Within r2SCAN-L, tetragonal ordered Mo2Si0.75Ge0.25 in P422, No. 89 is found to have a density of states within about 0.4 eV of the Fermi level of 0.777 states/eV per atom and an energy of mixing from Mo2Si and Mo2Ge in the I4/mcm structure of 6.781 meV/atom. Within PET-OMat-S (machine-learned potential), orthorhombic Zr3MoPd2Si3 in Amm2, No. 38 is found to have a lowest optical phonon at the zone centre (negative if imaginary) of 112.9 cm⁻¹.